First-principles data

| Compound | Space group | System | Functional | Remark | Result |
|---|---|---|---|---|---|
| LaMnAu2 | P4/mmm | biaxially strained by -1% in the (001) plane | DFT-PBEsol | - | density of states within about 0.2 eV of the Fermi level 0.633 states/eV per atom; mean Fermi velocity 4.567 10⁵ m/s; spin polarisation near the Fermi level -17.13 %; largest spin moment on one atom 3.909 μB; energy relative to the unstrained cell 1.243 meV/atom; mean in-plane stress, positive in tension -1.092 GPa |
| Ni3Ag2CuSn2 | Pmm2 | - | DFT-PBEsol | - | density of states within about 0.2 eV of the Fermi level 0.511 states/eV per atom |
| cubic TiB | Fm-3m | on the lattice of TiC | DFT-PBE | - | density of states within about 0.2 eV of the Fermi level 0.516 states/eV per atom; mean Fermi velocity 6.355 10⁵ m/s |
| BiAlAsSb | R3m | - | r2SCAN+SOC | - | density of states within about 0.2 eV of the Fermi level 0.462 states/eV per atom; mean Fermi velocity 9.541 10⁵ m/s |
| TiGe | R-3m | - | DFT (LDA) | - | density of states within about 0.2 eV of the Fermi level 0.857 states/eV per atom |
| B1 ScSb | - | - | DFT-PBEsol | - | density of states within about 0.2 eV of the Fermi level 0.178 states/eV per atom; mean Fermi velocity 6.811 10⁵ m/s; shear modulus (Hill average) 38.63 GPa; Young's modulus (Hill average) 98.81 GPa; elastic constant C11 172.9 GPa; elastic constant C12 25.32 GPa |
| HfRuN2 | P4/mmm | - | rSCAN | - | density of states within about 0.2 eV of the Fermi level 0.489 states/eV per atom; mean Fermi velocity 3.764 10⁵ m/s; spin polarisation near the Fermi level -49.57 %; largest spin moment on one atom 0.429 μB |
| Hf2TiVN4 | Cmmm | biaxially strained by +2% in the (001) plane | DFT-PBEsol | - | density of states within about 0.2 eV of the Fermi level 0.421 states/eV per atom; spin polarisation near the Fermi level -9.96 %; largest spin moment on one atom 1.187 μB; energy relative to the unstrained cell 13.82 meV/atom; mean in-plane stress, positive in tension 10.70 GPa |
| TiPdGe | P-62m | in the TiCoGe lattice | DFT (LDA) | - | density of states within about 0.2 eV of the Fermi level 0.575 states/eV per atom |
| Ti2InC MAX phase | - | uniaxial [11-20] strain of +2.25% | DFT-PBEsol | - | density of states within about 0.2 eV of the Fermi level 0.314 states/eV per atom; energy relative to the unstrained cell 6.057 meV/atom; uniaxial stress, positive in tension 5.892 GPa |
| Na3SbAs2Cl2 | Fmm2 | at 3 GPa | PBE+D3(BJ) | doubtful | density of states within about 0.2 eV of the Fermi level 0.372 states/eV per atom |
| NbMoN2 | P-3m1 | on the lattice of WMoN2 | DFT-r2SCAN | - | density of states within about 0.2 eV of the Fermi level 0.383 states/eV per atom; mean Fermi velocity 6.281 10⁵ m/s |
| Ni2GeSi | Pmc21 | biaxially strained by -1.5% in the (001) plane | PBE+rVV10L | - | density of states within about 0.2 eV of the Fermi level 0.284 states/eV per atom; energy relative to the unstrained cell 3.207 meV/atom; mean in-plane stress, positive in tension -2.453 GPa |
| In5Sn | R32 | biaxially strained by +2% in the (0001) plane | DFT (LDA) | doubtful: the k-mesh, or the interpolation on it, may be too coarse | density of states within about 0.2 eV of the Fermi level 0.486 states/eV per atom |
| Ge4SnC3 | P3m1 | +1.5% biaxial strain in the (0001) plane, other dimensions held | GFN1-xTB (tight binding) | - | density of states within about 0.2 eV of the Fermi level 0.136 states/eV per atom; energy relative to the unstrained cell 5.181 meV/atom; mean in-plane stress, positive in tension 3.322 GPa |
| Ag2Sb | R-3m | - | DFT-PBE | - | density of states within about 0.2 eV of the Fermi level 0.291 states/eV per atom; mean Fermi velocity 11.14 10⁵ m/s |
| AuAgPb3 | C2 | in the AuAgSn3 lattice | DFT-r2SCAN | - | density of states within about 0.2 eV of the Fermi level 0.359 states/eV per atom |
| ZrCd2 | I4/mmm | in the ZrAg2 lattice | DFT-PBEsol | - | density of states within about 0.2 eV of the Fermi level 1.152 states/eV per atom; mean Fermi velocity 3.053 10⁵ m/s |
| CaAg | Cmcm | - | PBE+D3 | - | density of states within about 0.2 eV of the Fermi level 0.586 states/eV per atom; mean Fermi velocity 5.580 10⁵ m/s |
| Ti2VCu3 | P3m1 | at 4 GPa | WC | - | density of states within about 0.2 eV of the Fermi level 0.842 states/eV per atom |
| ZrAs | Fm-3m | - | DFT-PBE | - | density of states within about 0.2 eV of the Fermi level 0.517 states/eV per atom; mean Fermi velocity 7.155 10⁵ m/s |
| WC-type TaAs | - | - | optB88-vdW | - | density of states within about 0.2 eV of the Fermi level 0.155 states/eV per atom; mean Fermi velocity 3.749 10⁵ m/s |
| SrHf3O6 | P4/mmm | - | PBEsol+U | - | density of states within about 0.2 eV of the Fermi level 0.501 states/eV per atom |
| RhNiAl2 | P4/mmm | +2.4% strain along the [001] axis, no transverse cell relaxation | DFT-r2SCAN | - | density of states within about 0.2 eV of the Fermi level 0.416 states/eV per atom; mean Fermi velocity 4.775 10⁵ m/s |